Calculated properties

At the r2SCAN level, CuCr3V2S8 in Cm, no. 8 shows a formation energy of -1.01 eV/atom. At the PBE level, MgCr2O7 in C2, no. 5 shows a formation energy of -1.92 eV/atom. According to r2SCAN, BaZrO3 in Imma, no. 74 has a formation energy of -3.60 eV/atom. Experiment gives BaZrO3 (Pm-3m) a formation enthalpy of -1779.5 kJ/mol (298 K). According to r²SCAN+rVV10, Li4Cd5Bi5 in R3m has a formation energy of -0.24 eV/atom. According to r²SCAN+rVV10, InTaS2 in P-6m2 has a formation energy of -1.02 eV/atom. At the r2SCAN level, SrNi3Ge2 in P63/mmc shows a formation energy of -0.37 eV/atom. According to HSE06, MgBe2H6 in C222, no. 21 has a formation energy of -0.07 eV/atom. At the r2SCAN level, Co2S3 in R-3c, no. 167 shows a formation energy of -0.49 eV/atom. When Co2S3 (phase not stated) is measured, the formation enthalpy is -51 kcal/mol (298 K).